First-principles data

We ran PBEsol on ordered ScTe<sub>0.75</sub>Se<sub>0.25</sub> (space group Cmmm) (-1.2% uniaxial strain along [100]) and found that its DOS near E<sub>F</sub> (about ±0.2 eV) is 0.600 states/eV per atom, its E<sub>strained</sub> − E<sub>unstrained</sub> is 0.694 meV/atom and its σ<sub>uniaxial</sub> (tensile > 0) is -0.773 GPa.

When Ti4B3C (space group Pm-3m) (on the lattice of Hf4B3C) is calculated with MS2, the DOS near E<sub>F</sub> (about ±0.2 eV) is 0.599 states/eV per atom.

We ran PBEsol on Ti<sub>2</sub>Pt<sub>6</sub>B (space group Fm-3m) and found that its DOS near E<sub>F</sub> (about ±0.2 eV) is 1.404 states/eV per atom, its spin polarisation near the Fermi level is 45.44 % and its highest spin moment of any atom is 0.783 μB.

When Cu<sub>3</sub>AgIn<sub>5</sub> (space group I-4m2) (+1.5% shear strain between [001] and [100]) is calculated with BLYP, the DOS near E<sub>F</sub> (about ±0.2 eV) is 0.328 states/eV per atom.

When Au<sub>2</sub>GaSn<sub>2</sub> (space group Cmc2<sub>1</sub>) (+2.4% uniaxial strain along [010]) is calculated with OFR2, the DOS near E<sub>F</sub> (about ±0.2 eV) is 0.259 states/eV per atom.

We ran optB88-vdW on CrB<sub>2</sub> (space group R-3m) (-2.4% biaxial strain in the (10-10) plane) and found that its DOS near E<sub>F</sub> (about ±0.2 eV) is 0.400 states/eV per atom.

When hexagonal Sb<sub>2</sub>Te (+1.5% shear strain between [11-20] and [1-100]) is calculated with HSE06+D3(BJ), the DOS near E<sub>F</sub> (about ±0.2 eV) is 0.073 states/eV per atom, the E<sub>strained</sub> − E<sub>unstrained</sub> is 0.748 meV/atom and the tangential stress is 0.536 GPa.

When Ag2CuIn4 (space group C2/m) (at 3 GPa) is calculated with r2SCAN-L, the DOS near E<sub>F</sub> (about ±0.2 eV) is 0.361 states/eV per atom.

When WFeNi<sub>6</sub> (space group P4/mmm) (at 7.5 GPa) is calculated with r2SCAN, the DOS near E<sub>F</sub> (about ±0.2 eV) is 0.883 states/eV per atom, the spin polarisation near the Fermi level is -9.57 % and the highest spin moment of any atom is 3.241 μB.

We ran r2SCAN+D3(BJ) on W2ReS4Te2 (space group P3m1) and found that its DOS near E<sub>F</sub> (about ±0.2 eV) is 0.245 states/eV per atom.

We ran PBEsol on HfZrCdC (space group Amm2) (+3.38% shear strain between [100] and [010]) and found that its DOS near E<sub>F</sub> (about ±0.2 eV) is 0.378 states/eV per atom, its E<sub>strained</sub> − E<sub>unstrained</sub> is 5.778 meV/atom and its tangential stress is 3.269 GPa.

When Ir<sub>2</sub>Ni (space group P-3m1) (+1.5% biaxial strain in the (11-20) plane) is calculated with HSE06, the DOS near E<sub>F</sub> (about ±0.2 eV) is 0.735 states/eV per atom, the average Fermi velocity is 6.115 10⁵ m/s, the E<sub>strained</sub> − E<sub>unstrained</sub> is 12.44 meV/atom and the mean in-plane stress (negative in compression) is 9.831 GPa.

We ran HSE06+D3(BJ) on HfSnS<sub>2</sub>Te<sub>2</sub> (space group P-3m1) (-1% biaxial strain in the (0001) plane) and found that its DOS near E<sub>F</sub> (about ±0.2 eV) is 0.142 states/eV per atom.

When ordered Sn<sub>0.5</sub>Si<sub>3.5</sub>C (space group Cm) is calculated with mBEEF, the DOS near E<sub>F</sub> (about ±0.2 eV) is 0.020 states/eV per atom.

We ran MS-PBEl on K₂IrCl₂Br₄ (space group I4/mmm) and found that its DOS near E<sub>F</sub> (about ±0.2 eV) is 0.633 states/eV per atom, its spin polarisation near the Fermi level is -78.52 % and its highest spin moment of any atom is 0.619 μB.

When HfMn2As2 (space group I4/mmm) (+1% biaxial strain in the (110) plane) is calculated with MS1, the DOS near E<sub>F</sub> (about ±0.2 eV) is 0.729 states/eV per atom.

We ran r2SCAN-L on Lu<sub>2</sub>GeSe (space group R-3m) (on the lattice of Lu2SiSe) and found that its DOS near E<sub>F</sub> (about ±0.2 eV) is 0.151 states/eV per atom and its average Fermi velocity is 5.442 10⁵ m/s.

When Gd2AgZn (space group P4/mmm) (+2% biaxial strain in the (001) plane) is calculated with PBEsol+U, the DOS near E<sub>F</sub> (about ±0.2 eV) is 0.722 states/eV per atom, the average Fermi velocity is 3.685 10⁵ m/s, the spin polarisation near the Fermi level is 25.84 % and the highest spin moment of any atom is 7.025 μB.

When FePt3 (space group I4/mmm) (-1.5% biaxial strain in the (001) plane) is calculated with HSE06, the DOS near E<sub>F</sub> (about ±0.2 eV) is 0.565 states/eV per atom, the spin polarisation near the Fermi level is -32.01 %, the highest spin moment of any atom is 3.735 μB, the E<sub>strained</sub> − E<sub>unstrained</sub> is 4.818 meV/atom and the mean in-plane stress (negative in compression) is -3.722 GPa. When unstrained FePt3 (phase not stated) is measured, the ordered moment is 3.3 μB (for Fe).

We ran LAK on Ti<sub>2</sub>TaRh (space group Ama2) and found that its DOS near E<sub>F</sub> (about ±0.2 eV) is 0.965 states/eV per atom.

When Ta<sub>4</sub>VCo<sub>5</sub> (space group P4/mmm) is calculated with BEEF-vdW, the DOS near E<sub>F</sub> (about ±0.2 eV) is 1.105 states/eV per atom.

We ran r2SCAN on Hf2Zr3N5 (space group I4/mmm) and found that its DOS near E<sub>F</sub> (about ±0.2 eV) is 0.313 states/eV per atom.

We ran LDA on Ta<sub>2</sub>MnRu (space group P4/mmm) and found that its DOS near E<sub>F</sub> (about ±0.2 eV) is 0.922 states/eV per atom, its average Fermi velocity is 2.959 10⁵ m/s and its highest spin moment of any atom is 0.000 μB.

When Ga<sub>4</sub>N<sub>2</sub>PSb (space group Amm2) is calculated with TM, the DOS near E<sub>F</sub> (about ±0.2 eV) is 0.155 states/eV per atom.

We ran HSE06 on Nb8Cr (space group I4/mmm) and found that its DOS near E<sub>F</sub> (about ±0.2 eV) is 1.069 states/eV per atom.

We ran r2SCAN on Nb<sub>3</sub>Au<sub>2</sub> (space group I4/mmm) (+1.5% uniaxial strain along [001]) and found that its DOS near E<sub>F</sub> (about ±0.2 eV) is 0.668 states/eV per atom, its E<sub>strained</sub> − E<sub>unstrained</sub> is 2.194 meV/atom and its σ<sub>uniaxial</sub> (tensile > 0) is 2.700 GPa.

We ran LDA on antiperovskite Sc3InN (space group Pm-3m) (+1.5% uniaxial strain along [001]) and found that its DOS near E<sub>F</sub> (about ±0.2 eV) is 0.446 states/eV per atom, its E<sub>strained</sub> − E<sub>unstrained</sub> is 2.531 meV/atom and its σ<sub>uniaxial</sub> (tensile > 0) is 3.293 GPa.

We ran LDA on Sc<sub>2</sub>CoGa (space group P4/mmm) and found that its DOS near E<sub>F</sub> (about ±0.2 eV) is 0.661 states/eV per atom, its average Fermi velocity is 3.739 10⁵ m/s, its G<sub>H</sub> is 43.86 GPa, its isotropic Young's modulus in the Voigt–Reuss–Hill (VRH) scheme is 116.5 GPa, its elastic tensor component C<sub>11</sub> is 157.8 GPa and its elastic tensor component C<sub>12</sub> is 100.3 GPa.

When WSnS2Se2 (space group P-3m1) is calculated with r2SCAN+rVV10, the DOS near E<sub>F</sub> (about ±0.2 eV) is 0.240 states/eV per atom.

We ran LDA on GaB<sub>2</sub>As<sub>2</sub>Sb (space group Imm2) (+1% biaxial strain in the (100) plane) and found that its DOS near E<sub>F</sub> (about ±0.2 eV) is 0.135 states/eV per atom.

We ran PBEsol+SOC on VCuZn<sub>2</sub> (space group P4/mmm) (remark: not the ground state) and found that its DOS near E<sub>F</sub> (about ±0.2 eV) is 0.797 states/eV per atom, its highest spin moment of any atom is 0.875 μB and its maximum on-site orbital magnetic moment (absolute value) is 0.010 μB.

When WNbS<sub>4</sub> (space group P-6m2) is calculated with r2SCAN+D3(BJ), the DOS near E<sub>F</sub> (about ±0.2 eV) is 0.444 states/eV per atom.